Computed values

r2SCAN meta-GGA gives Zr₂TiZn₅ (space group I4/mmm, no. 139) a reflectivity (450 nm) of 51 %, a reflectivity (550 nm) of 52 %, a reflectivity (633 nm) of 56 % and a reflectivity (650 nm) of 57 %. r2SCAN meta-GGA gives BaMg₄Si₂ (space group Cmmm, no. 65) an EFG Vzz (Ba) of 5.16 ×10²¹ V/m², an EFG asymmetry (Ba) of 0.02, an absolute value of eQV_zz/h at the barium nucleus of 29.4 MHz, a highest-frequency Ba NQR line of 14.7 MHz, an EFG Vzz (Si) of 3.68 ×10²¹ V/m² and an EFG asymmetry (Si) of 0.11. r2SCAN meta-GGA gives Ni3Co3S8 (space group R-3m) a reflectivity (450 nm) of 49 %, a reflectivity (550 nm) of 51 %, a reflectivity (633 nm) of 51 % and a reflectivity (650 nm) of 50 %. r2SCAN + SOC predicts that Cd₄SiSe₆ (space group Cc, no. 9) has a valence-band spin splitting of 6 meV, a valence-band spin-splitting coefficient α of 0.13 eV Å and a conduction-band spin splitting of 0.00 meV.